Simulation summary

compound	space group	case	theory	remark	result
alpha-quartz SiO2	P3121	-3% biaxial strain in the (0001) plane, other dimensions held	PBEsol	-	strain energy per atom 6.721 meV atom⁻¹; average in-plane normal stress (+ tensile, − compressive) -2.832 GPa
Mo2C	Pbcn	+3% biaxial strain in the (001) plane, other dimensions held	MACE-MPA-0 (machine-learned potential)	-	strain energy per atom 44.73 meV atom⁻¹; average in-plane normal stress (+ tensile, − compressive) 17.64 GPa
anatase-type SnO2	I41/amd	-2% uniaxial strain along [110]	PBE	-	strain energy per atom 1.720 meV atom⁻¹; uniaxial stress (tension positive) -1.861 GPa
CeRhIn5	P4/mmm	-1.2% biaxial strain in the (001) plane	MACE-MPA-0 (machine-learned potential)	-	strain energy per atom 2.649 meV atom⁻¹; average in-plane normal stress (+ tensile, − compressive) -1.505 GPa
monoclinic BiSbSeTe$_{2}$	Cm	uniaxial [100] strain of -1.6%	r2SCAN+D3(BJ)	-	strain energy per atom 0.687 meV atom⁻¹; uniaxial stress (tension positive) -0.413 GPa
rhombohedral HfTi$_{6}$C$_{7}$	R$\bar{3}$m	biaxially strained by -3% in the (0001) plane	PET-OMat-S (machine-learned potential)	-	strain energy per atom 30.99 meV atom⁻¹; average in-plane normal stress (+ tensile, − compressive) -16.50 GPa
orthorhombic SnSi$_{3}$O$_{8}$	Pmmm	(001)-plane biaxial strain: +2%, cell clamped out of plane	rigid-ion Morse (force field)	-	strain energy per atom 16.35 meV atom⁻¹; average in-plane normal stress (+ tensile, − compressive) 13.52 GPa
rhombohedral AlIn$_{3}$O$_{6}$	R3	(0001)-plane biaxial strain: +1.6%, cell clamped out of plane	PBE	-	strain energy per atom 7.743 meV atom⁻¹; average in-plane normal stress (+ tensile, − compressive) 6.527 GPa
tetragonal YScN$_{2}$	P4/mmm	uniaxial [110] strain of -0.8%	optB86b-vdW	-	strain energy per atom 0.962 meV atom⁻¹; uniaxial stress (tension positive) -2.784 GPa
hexagonal TaNbC$_{2}$	P$\bar{6}$	biaxially strained by -1.5% in the (0001) plane	SevenNet-0 (machine-learned potential)	-	strain energy per atom 7.147 meV atom⁻¹; average in-plane normal stress (+ tensile, − compressive) -6.211 GPa
monoclinic CoPt$_{3}$Ge$_{4}$	Pm	biaxially strained by +0.75% in the (001) plane	r2SCAN	-	strain energy per atom 1.413 meV atom⁻¹; average in-plane normal stress (+ tensile, − compressive) 1.977 GPa
InGaPAs	P3m1	+2.4% biaxial strain in the (0001) plane	GFN1-xTB (tight binding)	-	strain energy per atom 10.31 meV atom⁻¹; average in-plane normal stress (+ tensile, − compressive) 2.717 GPa
calcite-type ScBO3	R-3c	+2.4% biaxial strain in the (0001) plane	PBE	-	strain energy per atom 11.85 meV atom⁻¹; average in-plane normal stress (+ tensile, − compressive) 7.844 GPa
trigonal Ni$_{5}$Cu$_{3}$In$_{4}$	P3m1	uniaxial [0001] strain of -1%	SevenNet-0 (machine-learned potential)	-	strain energy per atom 0.513 meV atom⁻¹; uniaxial stress (tension positive) -1.171 GPa
W$_{2}$Mo$_{2}$S$_{5}$Se$_{3}$	-	atomically thin sheet, uniaxial ΔL/L$_{0}$ = +2.4% along the in-plane direction orthogonal to a shortest lattice vector	PET-MAD-S 1.6+D3(BJ) (machine-learned potential)	-	strain energy per atom 6.606 meV atom⁻¹; in-plane uniaxial stress (+ tensile, − compressive) 2.910 N/m
TlSe-type TlInTe2	I4/mcm	+1% biaxial strain in the (110) plane	LDA	-	strain energy per atom 1.116 meV atom⁻¹; average in-plane normal stress (+ tensile, − compressive) 0.608 GPa
Mn4Al11	P-1	+1.2% biaxial strain in the (100) plane	PET-OMat-S (machine-learned potential)	-	strain energy per atom 2.485 meV atom⁻¹; average in-plane normal stress (+ tensile, − compressive) 2.258 GPa
rhombohedral CsLaNF	R3m	uniaxial [11$\bar{2}$0] strain of -3%	PBE+D3(BJ)	-	strain energy per atom 5.854 meV atom⁻¹; uniaxial stress (tension positive) -2.801 GPa
NaSbTe2	R-3m	+2.4% uniaxial strain along [0001]	PBEsol	-	strain energy per atom 1.493 meV atom⁻¹; uniaxial stress (tension positive) 0.732 GPa
MoSSe	-	sheet, +0.75% uniaxial strain in its plane, at right angles to a shortest lattice vector	PBEsol	-	strain energy per atom 0.546 meV atom⁻¹; in-plane uniaxial stress (+ tensile, − compressive) 0.905 N/m
orthorhombic YSc$_{2}$In$_{2}$N$_{5}$	Immm	(100)-plane biaxial strain: +2%, cell clamped out of plane	MACE-MPA-0 (machine-learned potential)	-	strain energy per atom 12.47 meV atom⁻¹; average in-plane normal stress (+ tensile, − compressive) 7.503 GPa
trigonal TiO$_{2}$	P3$_{1}$21	biaxially strained by -2% in the (0001) plane	PET-OMAD-S+D3(BJ) (machine-learned potential)	-	strain energy per atom 0.769 meV atom⁻¹; average in-plane normal stress (+ tensile, − compressive) -0.412 GPa
tetragonal WMoSi$_{4}$	P4/mmm	+2% axial strain along [110] at fixed cross-section	PET-OMat-S (machine-learned potential)	-	strain energy per atom 6.938 meV atom⁻¹; uniaxial stress (tension positive) 7.983 GPa
trigonal PtS$_{2}$	P$\bar{3}$m1	biaxially strained by -1% in the (0001) plane	PBE+D3(BJ)	-	strain energy per atom 2.728 meV atom⁻¹; average in-plane normal stress (+ tensile, − compressive) -2.455 GPa
NiAgAl2	R3m	-1.5% biaxial strain in the (0001) plane	PBE	doubtful	strain energy per atom 4.494 meV atom⁻¹
trigonal Sn$_{4}$S$_{5}$Se$_{3}$	P3m1	biaxially strained by +3% in the (0001) plane	PET-OMat-S+D3(BJ) (machine-learned potential)	-	strain energy per atom 16.55 meV atom⁻¹; average in-plane normal stress (+ tensile, − compressive) 3.474 GPa
wurtzite MgTe	P63mc	+1.2% biaxial strain in the (0001) plane	r2SCAN+D3(BJ)	-	strain energy per atom 1.965 meV atom⁻¹; average in-plane normal stress (+ tensile, − compressive) 0.803 GPa
tetragonal FeCo$_{3}$PtNi$_{3}$	P$\bar{4}$m2	uniaxial [001] strain of -0.8%	MACE-MPA-0 (machine-learned potential)	-	strain energy per atom 0.427 meV atom⁻¹; uniaxial stress (tension positive) -1.430 GPa
trigonal Cd$_{2}$SSe	P3m1	biaxially strained by +1.5% in the (11$\bar{2}$0) plane	PBEsol	-	strain energy per atom 2.503 meV atom⁻¹; average in-plane normal stress (+ tensile, − compressive) 1.157 GPa
tetragonal RbLaTa$_{2}$O$_{7}$	P4/mmm	biaxially strained by +3% in the (110) plane	PET-OMAD-S (machine-learned potential)	-	strain energy per atom 10.72 meV atom⁻¹; average in-plane normal stress (+ tensile, − compressive) 3.552 GPa
monoclinic Ag$_{3}$VO$_{4}$	C2/c	(001)-plane biaxial strain: +3%, cell clamped out of plane	PET-MAD-S 1.6 (machine-learned potential)	-	strain energy per atom 8.911 meV atom⁻¹; average in-plane normal stress (+ tensile, − compressive) 2.852 GPa
wurtzite BeO	P63mc	+2.4% biaxial strain in the (10-10) plane	revPBE+D3(BJ)	-	strain energy per atom 13.97 meV atom⁻¹; average in-plane normal stress (+ tensile, − compressive) 11.35 GPa